Calculated properties

Compound; Space group; System; Method; Remark; Result
gaseous Cu(NMe2); -; name: (dimethylamido)copper; binary-encounter-Bethe (BEB) theory on G0W0 levels//ωB97X-D3(BJ); not checked against measurements; "total electron ionization (EI) cross-section maximum 13.4 Å²; electron energy E_max at peak ionization cross section 83 eV"
cubic diamond (carbon); -; aluminum-aluminum pair (AlC–AlC), charge +1, spin 1/2, about Cs symmetry, nucleus: C with 4 C at 1.53 to 1.54 Å, 2.4 Å from the atom with the most spin, mean of 2 alike; hybrid DFT (HSE06); -; "¹³C isotropic hyperfine parameter a_iso 16.1 MHz; anisotropic ¹³C HFC A_aniso (A∥ = A_iso + 2A_aniso) 5.17 MHz; atomic spin population (Voronoi partitioning) 0.035 electrons; s-orbital spin population in the atom's PAW sphere 0.003 electrons; PAW-sphere p spin population of the atom 0.025 electrons"
Ag migration along the fcc Rh Σ11 (113)[1-10] symmetric tilt GB; -; -; RPBE; the same calculation in r2SCAN missed its lab check; "migration energy of the substitutional silver–rhodium vacancy complex along [1-10] 1.21 eV; migration energy of the substitutional silver–rhodium vacancy complex along [33-2] 1.90 eV"
β-gallium sesquioxide; -; silver-on-gallium substitution (AgGa), Ga site (6 × O, 1.94–2.07 Å), q = -2; DFT (r2SCAN); -; "O Bader charge (one atom, 2.2 Å from the defect center) -1.27 e; O Bader charge (mean of 2 atoms, 2.3 Å from defect centre) -1.27 e; O Bader charge (one atom, 2.4 Å from the defect center) -1.29 e; O Bader charge (mean of 2 atoms, 2.5 Å from defect centre) -1.29 e; Ga Bader charge (mean of 2 atoms, 3.0 Å from defect centre) 1.88 e; O Bader charge (one atom, 3.0 Å from the defect center) -1.29 e"
O vacancy near the interface of a Hf0.5Zr0.5O2 and SiO2 bilayer on Si(001), Hf0.5Zr0.5O2 outermost; -; Si(001)/a-SiO2, lower interface (#4), 2.6 Å into the SiO2, bonded to 2 Si; DFT (r2SCAN); "one site in one model; one charge is only metastable; includes a wider rearrangement of the stack; not converged with the cell's size; the same calculation in HSE06 missed its lab check"; "thermodynamic charge-state transition energy (+2/+1) from the top of the silicon valence band 0.80 eV; thermodynamic charge-state transition energy (+2/0) from the top of the silicon valence band -0.19 eV; thermodynamic charge-state transition energy (+1/0) from the top of the silicon valence band -1.18 eV"
perovskite BaZrO3 with 4 Zr replaced by Hf in a supercell of 8 formula units; -; single quasirandom supercell, fully relaxed at zero pressure, P42/mmc phase, pseudocubic lattice parameters a ≤ b ≤ c; PBEsol on r2SCAN+rVV10 geometries; this method missed its lab check; "clamped-ion permittivity ε_∞,a 4.83; optical dielectric constant along the b axis 4.83; ε_∞ (E ∥ c) 4.83"
β-trisilicon tetranitride; -; phosphorus-titanium pair (PSi–TiSi), charge -2, spin 1/2, about C1 symmetry, nucleus: Si with 4 N at 1.68 to 1.75 Å, 3.1 Å from the atom with the most spin, the higher in isotropic coupling's size of 2 such; r2SCAN on HSE06 geometries; the isotropic part lacks core polarization; "²⁹Si isotropic hf coupling (A_xx + A_yy + A_zz)/3 -36.9 MHz; silicon-29 dipolar hyperfine coupling constant (A∥ − A_iso)/2 -1.68 MHz"
monoclinic P21/c ZrO2 co-doped with Si (3.12%) and Sn (3.12%) on the cation sublattice; -; fully relaxed, single Zr30SiSnO64 SQS; r2SCAN+rVV10; not checked against measurements; "bulk modulus (Voigt–Reuss–Hill average) 206 GPa; Hill average of the shear modulus, μ_H 85 GPa"
amorphous In-Ga-Zn oxide (In:Ga:Zn = 3:2:1); -; O atom (bonded to 2 In, 1 Ga and 1 Zn at 1.94 to 2.20 Å), defect-free, quenched sample 3; DFT (r2SCAN); "such values missed their lab check; a learned potential made the glass"; "¹⁷O NMR quadrupolar coupling parameter C_Q -2.72 MHz; asymmetry η_Q of the quadrupole coupling tensor 0.79"
amorphous indium gallium zinc oxide with an atomic ratio of In:Ga:Zn = 2:1:2; -; "O atom (bonded to 4 In; 3.94 Å from the defect) at interstitial H (charge -1; as a hydroxyl; nearest metals In at 2.6 Å, In at 2.6 Å, Zn at 2.8 Å, In at 2.9 Å and Zn at 3.1 Å)"; LAK on r2SCAN geometries; "such values missed their lab check; a learned potential made the glass; it may ionize in a larger cell; metals trap two of the electrons, and in HSE06 such forms are almost never as stable as charge +1"; ¹⁷O NMR quadrupolar coupling parameter C_Q -2.26 MHz
HfZrO4 (hafnium zirconate); Pc; fluorine-tantalum pair (FO–TaHf), ordered alloy, ground-state structure in each charge state; DD-r2SCAN; "the pair may not be bound; not checked against measurements"; "lowest eigenvalue of the elastic dipole tensor in charge state +2, with the Fermi level at the VBM (positive for lattice expansion) -8.0 eV; elastic dipole tensor, middle principal component, q = +2, E_F at VBM, positive if the defect expands the lattice -2.9 eV; P_1 in the +2 charge state for E_F = E_v (elastic dipole principal values ordered P_1 ≥ P_2 ≥ P_3, positive for dilatation of the crystal) 3.3 eV"
(101) surface of α-cristobalite SiO2 with 4.9 Q³ silanols/nm²; -; band of the O-H stretch of hydrogen-bonded OH bonded to Si (one mode per cell) at the reacting site before the step O-HfCl2(OH)* + H2O → O-HfCl(OH)2* + HCl (earlier: HfCl4 binds at O-H and loses Cl as HCl, then H2O replaces the grafted group's Cl with OH, releasing HCl), in-plane cell area of 1.6 nm²; r2SCAN+rVV10; not checked against measurements; absolute IR intensity A per cell (E-field perpendicular to the surface) 270 km/mol
Ni2Si (dinickel silicide); Pnma; germanium hopping between interstitial positions, c > a > b; optB86b-vdW on r2SCAN geometries; not checked against measurements; "migration energy along [010] 1.00 eV; migration barrier in all three dimensions 1.19 eV; solution energy at the highest saddle point, relative to bulk Ge 5.02 eV; true interstitial energy above the ground-state configuration on a host lattice site 0.42 eV; direct interstitial hopping barrier (no intermediate substitutional configuration) 0.58 eV"
gaseous In(hfac); -; name: (hexafluoroacetylacetonato)indium; binary-encounter-Bethe (BEB) theory on Hartree-Fock orbitals with an ωB97M-V threshold; this method missed its lab check; total electron ionization (EI) cross-section maximum 18.8 Å²
isolated Ga adatom on single-layer MoS2; -; -; transition-state theory on PBEsol with r2SCAN+rVV10's prefactor; the same calculation in r2SCAN+rVV10 missed its lab check on barriers; "adatom hop rate per path along the easy diffusion direction at 25 °C 1.2e+10 s⁻¹; adatom hop rate per path along the easy diffusion direction at 100 °C 4.2e+10 s⁻¹; adatom hop rate per path along the easy diffusion direction at 250 °C 1.7e+11 s⁻¹"
CC(O)CHC(CF)O* → CC(O)CHC(C)O* + F*, Al/Cu-terminated η2-CuAl(001), axes b < c < a; -; -; harmonic transition-state theory on RPBE//rev-vdW-DF2; the surface itself rearranges; "log10(k_1/s⁻¹), forward step, T = 200 °C 12.7; log10(k_1/s⁻¹), forward step, T = 300 °C 12.9; log10(k_1/s⁻¹), forward step, T = 400 °C 13.0; log10 of the site-normalized backward rate constant in s⁻¹ at unit coverages, 300 °C -6.2"